Calculated properties

| compound | symmetry | theory | V/N [Å3/atom] |
|---|---|---|---|
| cubic ordered Mg$_{0.25}$Zn$_{0.75}$O | #221 | SevenNet-l3i5 (machine-learned potential) | 10 |